1. Hg1 Pb1 S1 Te1 (space group R3m, #160): DFT-PBEsol lattice parameter along the a axis 4.797 angstrom, length of lattice vector c 18.71 angstrom, ρ_calc 7.581 g/cc, mean nearest-neighbor separation 2.724 angstrom, minimum distance between any two atoms 2.623 angstrom